First-principles data

| Crystal | Symmetry | Method | Result |
|---|---|---|---|
| Pd3HgCd2 | P4/mmm | PBEsol | calculated density 12.39 g/cc; density of states at the Fermi level 0.25 per eV per atom |
| CuMnInSe2 | Cm | r2SCAN | calculated density 5.72 g/cc; formation energy ΔEcp relative to the most competing phases 142 meV/atom; cohesive energy (E_coh) 3.42 eV atom⁻¹ |
| CuAlBr2Cl2 | C2 | r2SCAN+D4 | calculated density 3.39 g/cc; formation energy ΔEcp relative to the most competing phases 22 meV/atom |
| ScRh2Ge2 | I4/mmm | r2SCAN | calculated density 7.94 g/cc; formation energy ΔEcp relative to the most competing phases 84 meV/atom; cohesive energy (E_coh) 5.34 eV atom⁻¹; density of states at the Fermi level 0.48 per eV per atom |
| Tm2AlGe3 | Pnma | r2SCAN | calculated density 7.98 g/cc; formation energy ΔEcp relative to the most competing phases 11 meV/atom; density of states at the Fermi level 0.30 per eV per atom |
| Cs2Bi2ZnS5 | Pnma | r2SCAN+rVV10 | calculated density 5.14 g/cc; formation energy ΔEcp relative to the most competing phases -13 meV/atom; cohesive energy (E_coh) 3.33 eV atom⁻¹ |
| Pd2SnPo | P-6m2 | PBE | calculated density 9.97 g/cc; cohesive energy (E_coh) 3.63 eV atom⁻¹; density of states at the Fermi level 0.40 per eV per atom |
| Cs2BiReO6 | Fm-3m | r2SCAN | calculated density 7.87 g/cc; formation energy ΔEcp relative to the most competing phases 142 meV/atom; cohesive energy (E_coh) 4.51 eV atom⁻¹ |
| MgIr2B2 | P4/nmm | r2SCAN | calculated density 11.70 g/cc; formation energy ΔEcp relative to the most competing phases 123 meV/atom; cohesive energy (E_coh) 6.04 eV atom⁻¹; density of states at the Fermi level 0.21 per eV per atom |
| LuZn12 | I4/mmm | r2SCAN | calculated density 8.24 g/cc; formation energy ΔEcp relative to the most competing phases 1 meV/atom; cohesive energy (E_coh) 1.87 eV atom⁻¹; density of states at the Fermi level 0.18 per eV per atom |
| Au4GaSn3Sb | R3m | PBEsol | calculated density 11.14 g/cc; density of states at the Fermi level 0.42 per eV per atom |
| Li4H | Pm-3m | r2SCAN | calculated density 0.63 g/cc; formation energy ΔEcp relative to the most competing phases 122 meV/atom; cohesive energy (E_coh) 1.79 eV atom⁻¹; density of states at the Fermi level 0.38 per eV per atom |